Calculated properties

When Ga2Te3 (α, F-43m) is measured, the formation enthalpy is -239 kJ/mol. At the r²SCAN+rVV10 level, the gallium telluride Ga2Te3 in Imm2 shows a ΔEf of -0.37 eV atom⁻¹. According to r²SCAN+U, the magnesium iron fluoride Mg2FeF6 in P42/mnm has a ΔEf of -3.41 eV atom⁻¹. At the r2SCAN level, intermetallic Y3Pt2Ga9 in Immm shows a ΔEf of -0.76 eV atom⁻¹. At the r2SCAN level, GaMg2PN4 in Pc shows a ΔEf of -1.01 eV atom⁻¹. According to r²SCAN+rVV10, the cesium neodymium cadmium telluride CsNdCdTe3 in Cmcm has a ΔEf of -1.32 eV atom⁻¹. At the r2SCAN level, SmK3Sb2O6 in P-3m1 shows a ΔEf of -2.15 eV atom⁻¹. At the r²SCANh level, KLa12Ag3Ge4S28 in P3 shows a ΔEf of -1.81 eV atom⁻¹. According to PBEsol, Fe8Ni in I4/mmm has a ΔEf of 0.06 eV atom⁻¹. At the r²SCANh level, W7Sr24SbO48 in P-1 shows a ΔEf of -2.91 eV atom⁻¹. At the r²SCANh level, ZrZn8Si7Sb4As12 in P1 shows a ΔEf of -0.23 eV atom⁻¹. According to r²SCAN+rVV10, Rb2Cu2SnTe4 in Fmm2 has a ΔEf of -0.57 eV atom⁻¹. At the vdW-DF-cx level, SbSiTe3 in R-3 shows a ΔEf of -0.09 eV atom⁻¹. At the r2SCAN level, the rhodium aluminum germanide Rh4AlGe3 in R3 shows a ΔEf of -0.63 eV atom⁻¹. At the r2SCAN level, Ni2Ir in Cmcm shows a ΔEf of 0.03 eV atom⁻¹. At the r2SCAN level, the barium tantalum oxide Ba3Ta2O7 in I4/mmm shows a ΔEf of -3.10 eV atom⁻¹. At the r²SCAN+U level, Li3Mn3Ti2O10 in C2/m shows a ΔEf of -2.49 eV atom⁻¹. At the r²SCAN+rVV10 level, intermetallic BaAu5 in P6/mmm shows a ΔEf of -0.46 eV atom⁻¹. At the r2SCAN level, the barium yttrium zinc oxide Ba5Y8Zn4O21 in I4/m shows a ΔEf of -3.15 eV atom⁻¹. According to r2SCAN, KClO2 in Cmcm has a ΔEf of -0.77 eV atom⁻¹. According to r2SCAN, the dysprosium hafnium nitride Dy5Hf3N8 in R-3m has a ΔEf of -2.01 eV atom⁻¹. At the r²SCAN+U level, the cobalt aluminum oxide Co2AlO4 in Imma shows a ΔEf of -2.07 eV atom⁻¹. According to vdW-DF-cx, Sb4P3O16S in Cm has a ΔEf of -1.70 eV atom⁻¹. At the HSEsol level, ordered Cs0.125K1.875BiCl5 in P1 shows a ΔEf of -1.63 eV atom⁻¹. According to r2SCAN, intermetallic ScTi2Rh2 in I4/mmm has a ΔEf of -0.61 eV atom⁻¹. According to r2SCAN, the gadolinium tin oxide Gd3SnO in Pm-3m has a ΔEf of -1.59 eV atom⁻¹. At the r²SCAN+rVV10 level, ScSiTe3 in P-31m shows a ΔEf of -0.80 eV atom⁻¹. According to r2SCAN, GaNa2BO4 in I-4 has a ΔEf of -2.20 eV atom⁻¹. According to r²SCAN+rVV10, Sc3HgN in Pm-3m has a ΔEf of -1.28 eV atom⁻¹. At the r2SCAN level, intermetallic Nb2Be17 in R-3m shows a ΔEf of -0.21 eV atom⁻¹. At the r2SCAN level, Sc6TeO12 in R-3 shows a ΔEf of -3.33 eV atom⁻¹. According to r2SCAN, RbPrTe4 in P4/nbm has a ΔEf of -1.15 eV atom⁻¹. At the r2SCAN level, intermetallic LaMg6Sn2 in C2/m shows a ΔEf of -0.27 eV atom⁻¹.